Calculations on orthorhombic Lu3TaO7 (C222_1, no. 20) with r²SCAN yield an electronic permittivity by r2SCAN of 4.28.